First-principles data

a free-standing (001) film of 6 cation layers cut from monoclinic (P21/c) ZrO2, 2×1 cell, bare, doped with 1 La for Zr and 1 interstitial H per 54 Å² cell, dopants in the second cation layer by r2SCAN+rVV10 (remark: this method missed its lab check) => energy change on moving La from the middle of the film to the given site (negative if favorable) -0.919 eV per La
Mo(110), with half a layer of O in threefold hollows (2×1), one impact of a neutral 25 eV Xe atom, incident along the normal, aimed at a point 0.1 Å from the highest Mo atom, on a line that passes 1.77 Å from O 1.1 Å above the top and 1.78 Å from O 1.1 Å above the top, slab at 0 K, at the moment of the greatest force on the projectile by r²SCAN (remark: not checked against measurements; one trajectory, not a mean) => potential energy change ΔE$_{pot}$ from the resting slab and far-off projectile 13.00 eV
Si3≡Si• dangling bond near the Al$_2$O$_3$/Si(001) interface, 0.5 Å into the Si from interface 2, the lower (001) face of Si against Al2O3, total charge 0, reaction: Si-F + H2O → Si-OH + HF by HSE06 (remark: one path at one site in one model; an end point may not be fully relaxed; more than one step, with one saddle converged; not checked against measurements) => transition-state energy relative to the isolated neutral passivated site and gas-phase H$_2$O 1.27 eV
the reaction AlH2(Cp)* → AlH2* + (Cp)* on Al/Co-terminated CoAl(110) by optB88-vdW//rev-vdW-DF2 (remark: the same calculation in rev-vdW-DF2 missed its lab check; an adsorbate's ring lies on the surface, and has nearly left its metal; the program warned about an electronic state) => activation energy (E$_a$) relative to the adsorbed reactant state 0.62 eV
α-cristobalite SiO2(101) with 4.9 single silanols per nm², band of the Si-O stretch of OH bonded to Si (mixed with the bend of OH bonded to Si; motion of the slab's own bonds; 6 modes per cell) at the reacting site before the step O-H* + Mo(NtBu)2(NMe2)2 → O-Mo(NtBu)2(NMe2)* + HNMe2, 1.6 nm² cell by r2SCAN+rVV10 (remark: such values missed their lab check in r2SCAN+rVV10) => intensity-weighted band centre (harmonic) 916 1/cm, ω$_{harm}$ (D in place of H) 880 1/cm
orthorhombic titanium disilicide (Fddd, orthorhombic), unsupported 1.24-nm-thick nanosheet with (010) faces, made, a < b < c, 18 atomic layers thick, both surfaces Si-terminated and cut 0.72 Å above the next Ti layer, ordered H adlayer of 4.9 atoms/nm² on the top surface by r²SCAN (remark: not checked against measurements) => surface binding energy per adsorbed H atom with respect to ½ H$_2$ (negative if favourable, not ZPE-corrected) -0.40 eV
SiHCl$_3$/CoSi$_2$(111) (Si-terminated) with 3.4 EtCp/nm² preadsorbed, 1.49 nm² of surface per periodic cell by RPBE//rev-vdW-DF2 (remark: the same calculation in rev-vdW-DF2 missed its lab check on clean surfaces; the layer has a lower arrangement that the search missed) => binding energy to the surface (negative if bound) 0.27 eV
rutile tin(IV) oxide (P4$_2$/mnm, tetragonal), cadmium substitutional on tin (Cd$_\text{Sn}$), charge -1, spin 1/2, about C2h symmetry, nucleus: Sn with 6 O at 1.98 to 2.08 Å, 3.89 Å from the atom with the most spin, mean of 2 alike by DD-PBE0 on HSE06 geometries => Voronoi spin population of the atom 0.000 electrons
reaction H2* + F* → HF* + H* on Si-terminated ZrSi2(021) (axes c < a < b) by harmonic transition-state theory on r2SCAN+rVV10//rev-vdW-DF2 (remark: the same calculation in rev-vdW-DF2 missed its lab check on barriers) => log10 of the forward rate constant in site⁻¹ s⁻¹ at 200 °C and unit coverages 0.4, log10 of the forward rate constant in site⁻¹ s⁻¹ at 300 °C and unit coverages 2.6, log10 of the forward rate constant in site⁻¹ s⁻¹ at 400 °C and unit coverages 4.1, lg(k$_{rev}$/s⁻¹) at 300 °C, site-normalised, unit coverages 7.8
titanium-doped HfO$_2$ in the polar Pca2_1 phase, Ti on 6.25% of cation sites, (001)-oriented film at +2% epitaxial strain, biaxial, one Hf$_{30}$Ti$_2$O$_{64}$ special quasirandom structure, uniform switching in which polar layers become spacers and vice versa by HSE06 on r2SCAN+rVV10 geometries (remark: not checked against measurements; the path passes a structure below both polar states; probably an upper bound; may be too low, as this method's own top may lie elsewhere) => ferroelectric switching barrier 4.9 meV per formula unit
saturated GaAs(110) with one Ga–OH bond per topmost Ga and one As–H bond per topmost As, band of the rock of CH3 bonded to Si (the highest in wavenumber of 3 such; 3 modes per cell) at the reacting site after the step O-H* + SiMe3(NMe2) → O-SiMe3* + HNMe2, cell covering 1.4 square nanometres by GGA-PBEsol (remark: not checked against measurements; the product may have lower forms; rough, from few k-points) => total in-plane IR intensity per cell (both components added) 300 km/mol
amorphous indium zinc oxide with an atomic In:Zn ratio of 1:3, O atom (bonded to 1 In and 3 Zn; 2.95 Å from the defect) at an O vacancy (charge +2; the missing O was bonded to 2 In and 1 Zn; nearest metals In at 2.4 Å, In at 2.4 Å, Zn at 2.7 Å, Zn at 3.0 Å and Zn at 3.4 Å) by LAK on r2SCAN geometries (remark: such values missed their lab check; a learned potential made the glass) => nuclear quadrupole coupling constant C_Q of ¹⁷O -3.49 MHz
Ga–O bond cleavage in Ga(OH)$_2$(H$_2$O)-OGa(OH)$_2$(H$_2$O) (a cluster model of Ga$_2$O$_3$) by H$_3$PO$_4$ in aqueous solution, extra explicit waters: 3, etchant: 1 M, path: new group binds to the metal first by ωB97M-V/C-PCM//B3LYP-D4 (remark: this method missed its lab check; the metal has fewer neighbors than in many solids, so may react far more easily than its film; the metal may hold too few waters; ωB97M-V's barriers on metals are below measured ones; forms with a further bridge, which can be much lower, were left out) => Gibbs energy of activation at 25 °C taken as the largest increase from the reactants or any preceding minimum 35.2 kJ/mol, log10 of the Eyring rate constant per bond (s⁻¹) at 25 °C and 1 M etchant 6.6
rearranged form of bare β-Si3N4(0001), one impact of a neutral 35 eV Ar atom, incident along the normal, aimed at a point 0.1 Å from the highest atom, which is N, on a line that passes 0.10 Å from N at the top and 1.47 Å from Si 0.6 Å below the top, slab at 0 K, depths below the host's highest atom, negative above it by r2SCAN molecular dynamics (remark: the slab is thin for this impact; one trajectory, not a mean) => depth of the incident particle at 32.8 fs -0.18 angstrom, depth of the incident particle at 47.2 fs 0.43 angstrom, depth of the incident particle at 109.6 fs 0.61 angstrom, depth of the incident particle at 154.6 fs -0.32 angstrom, depth of the incident particle at 216 fs -1.94 angstrom, depth of the incident particle at 254.7 fs -3.06 angstrom
a Ge dangling bond (backed by three Ge) near the interface of Al2O3 on Ge(001), 0.7 Å into the Ge from interface 1, the upper (001) face of Ge against Al2O3, total charge 0, reaction: Ge• + NH3 → Ge-NH2 + H by r2SCAN+rVV10 + transition-state theory with a kT/h prefactor (remark: one path at one site in one model; the bonds that change differ from those named; the released atom ends up bonded, not free; a carrier stays in the bands, so the reacting atoms have another charge; not checked against measurements) => decadic logarithm of the forward rate constant in 1/s, corrected for zero-point energy, at 125 °C -2.8, decadic logarithm of the forward rate constant in 1/s, corrected for zero-point energy, at 400 °C 3.9, decadic logarithm of the ZPVE-corrected rate constant of the reverse reaction in s⁻¹ at 125 °C -8.1, decadic logarithm of the ZPVE-corrected rate constant of the reverse reaction in s⁻¹ at 400 °C 0.7
uncovered Co(0001) surface, reaction F* + BF2* → BF3 (ligand's removal by a reducing agent's fragment; following BF3 → BF2* + F*; the grafted B is bonded to two Co of the surface), cell cross-section 0.84 nm² parallel to the surface by transition-state theory on rev-vdW-DF2//r2SCAN+rVV10 (remark: not checked against measurements) => log10 of the rate constant in s⁻¹ at 100 °C 7.3, log10 of the rate constant in s⁻¹ at 200 °C 8.5, log10 of the rate constant in s⁻¹ at 300 °C 9.2, log10 of the rate constant in s⁻¹ at 400 °C 9.7
Cu at the bcc W Σ9 (114)[1$\bar{1}$0] symmetric tilt GB, on the most open W site of the GB, 1 solute/0.85 nm² by r²SCAN (remark: this method missed its lab check) => E$_{seg}$ relative to a substitutional site in bulk W (negative if bound) -0.46 eV
Ga-doped ZnTe (F-43m, 6.25% of Zn sites substituted, 1.1×10²¹ cm⁻³), ordered neutral dopants, r2SCAN+rVV10 lattice parameters of the pristine host, spin-orbit coupling neglected by r²SCAN (remark: not checked against measurements; its carriers are neither clearly free nor bound) => mean energy of the minority-spin Ga s level in the conduction band (above the valence band edge) 1.96 eV, bottom of the minority-spin Ga s level in the conduction band (above the valence band edge) 1.67 eV, top of the minority-spin Ga s level in the conduction band (above the valence band edge) 2.06 eV, filling of the minority-spin Ga s level in the conduction band 3 %, share on Ga of the minority-spin Ga s level in the conduction band 30 %
Mg diffusion along the fcc-Cu (001) Σ5 twist grain boundary by GGA-PBEsol (remark: the same calculation in r2SCAN missed its lab check; may depend on the cell's width) => migration energy of the Mg–vacancy pair on Cu sites along [310] 0.65 eV, migration energy of the Mg–vacancy pair on Cu sites along [$\bar{1}$30] 0.89 eV
AbC AbC-stacked SnSSe/HfSe$_2$ heterobilayer with SnSSe on top, ordered S-Sn-Se from the bottom, stacking listed bottom to top, anions in uppercase, layers strained to a common in-plane lattice constant by HSE06 on r2SCAN+rVV10 geometries (remark: not checked against measurements) => absolute Γ-point VBM position (referenced to the vacuum above) -5.831 eV, layer 1 contribution to the VBM (layers counted from the bottom) 100 %, layer 2 contribution to the VBM (layers counted from the bottom) 0.00 %, E$_C$(M) − E$_{vac}$,top -4.906 eV, CBM weight on layer 1 from the bottom 18 %, CBM weight on layer 2 from the bottom 82 %
cubic ordered ZnSe$_{0.25}$S$_{0.75}$ (P$\bar{4}$3m, cubic), iridium substitutional on zinc (Ir$_\text{Zn}$), alloy with an ordered atomic arrangement by r2SCAN with HSE06 band edges => ZPL of the conduction-band-to-defect transition (initial charge state +1) 2.03 eV, relaxation energy E$_{rel}$ (electron capture, initial charge +1) 0.32 eV, avg. phonon energy (e⁻ capture at q = +1) 28 meV, Huang–Rhys factor (lower bound) for electron capture in the +1 charge state 11.4, classical electron capture barrier ΔE$_b$ (initial charge +1) 2.27 eV, spectral width of the emission at T = 300 K (e⁻ capture, initial q = +1) 0.32 eV
amorphous In-Ga oxide (In:Ga = 1:1), Ga atom (bonded to 4 O; to 5 O without the defect; 2.38 Å from the defect) at an O vacancy holding two H (charge 0; as two H on metals; the missing O was bonded to 3 In and 1 Ga; nearest metals In at 1.9 Å, In at 2.1 Å, Ga at 2.4 Å, In at 2.5 Å and In at 3.9 Å) by HSE06 on r2SCAN geometries (remark: such values missed their lab check; a learned potential made the glass) => ⁷¹Ga quadrupole coupling C_Q (eQV_zz/h) 27.5 MHz
first transition state in the aqueous cleavage of the Si-Si bond of Si(OH)3-Si(SiH3)2GeH3 (a cluster model of SiGe) by HF2⁻, 3 further explicit waters, etchant at 1 mol/L, associative path; at this point: Si-F forms and H transfer by B3LYP-D4/C-PCM => length of the Si–Si bond to the leaving group 2.336 angstrom, abs(ν$_{imag}$) 92 1/cm, Si-F distance (forming bond) 2.129 angstrom, entering group–reaction centre–leaving group angle 80 deg
Co_Al at the IrAl(110)/α-quartz SiO$_2$(0001) coincidence interface with O-terminated SiO$_2$, one solute atom per 1.27 nm², with SiO$_2$ strained 1.4% and -0.6% to fit a 10:6 surface-cell match at 0° rotation by RPBE (remark: the same calculation in r2SCAN missed its lab check; an idealized interface, with no sites tried inside the SiO2; the partner has distorted; the conductor would break within itself first; the fracture surfaces are metastable; the bare oxygen-rich face may have a lower form) => Rice-Wang change in work of separation per solute atom, solute on the IrAl fracture surface (negative if embrittling) -0.54 eV